* In3NiPd in P-3m1, (11-20) face, 4.4-Å-thick slab: hybrid DFT (HSE06) theoretical band gap 0.00 eV
* Ag2Cu7 in I4/mmm, (110) surface, 7.7 Å film: DFT (r2SCAN) surface energy 1.44 J/m²
* Zn2CdO3 in Cmc21: PBEsol+D3 theoretical band gap 0.36 eV
* MoSSe in P3m1, iodine on the selenium site (I_Se) (site 3 of 3), 1/12 substitution: rev-vdW-DF2 substitution energy 1.54 eV
* Pt2SrAs2 in P21/c, (010) face, 8.9-Å-thick slab: DFT (LDA) (remark: doubtful: it includes the strain energy of another functional's geometry) surface energy 0.94 J/m²
* Ga4PAs2Sb in Pm, silicon on the arsenic site (Si_As) (site 1 of 2), 1/8 substitution: BEEF-vdW (remark: doubtful) substitution energy 1.10 eV
* AlGa2AsSb2 in Pm, magnesium on the gallium site (Mg_Ga) (site 1 of 4), 1/8 substitution: r2SCAN+D3(BJ)-ATM theoretical gap between filled and empty levels 0.000 eV
* TiS2, sheet: MS1 ionization energy 6.09 eV
* GdKS2 in R-3m, (11-20) face, 6.1-Å-thick slab: MACE-MPA-0 (machine-learned potential) surface energy 0.75 J/m²
* ZrSSe in P3m1, neutral S-on-Se antisite (site 1 of 4), 36-atom cell, from the pure elements: PET-OMat-S+D3(BJ) (machine-learned potential) formation energy -0.48 eV
* CuSiO3 in Pmma, phosphorus on the silicon site (P_Si), doped with 25% phosphorus: DFT (LDA) (remark: not the ground state) net spin moment of the cell 3.001 μB, largest spin moment on one atom 0.500 μB
* WVC2 in Imm2: PBEsol+DMFT largest lasting moment of a d shell in the paramagnet 0.236 μB, largest instantaneous moment of a d shell 1.745 μB, mass enhancement of the quasiparticles 1.163